| formula | case | functional | remark | energy relative to AcBbA BaAcB stacking [meV per unit cell] | d_int (distance between the layers' facing atomic planes) [angstrom] |
|---|---|---|---|---|---|
| bilayer of α-In2Se3-type In2Te3 (fourfold side down) on α-In2Se3-type In2Te3 (fourfold side up) in AcBbA CbBaC stacking | sites lettered from the bottom, anions in capitals | rev-vdW-DF2 | not checked against measurements; sensitive to the choice of valence shells | -15.88 | 3.136 |